With r2SCAN+rVV10, we obtain for HCl adsorbed on dried amorphous SiO2, with strained, exposed Si and 1.4 free OH per nm² (coverage 0.69 per nm², intact) (remark: one small patch, and a learned potential made the glass; the surface is metastable, as it has a lower form) a shortest hydrogen bond (Cl-H···O, from the adsorbate's H to the acceptor) of 1.62 Å and a largest change in Cl-H bond length on adsorption of 0.054 Å.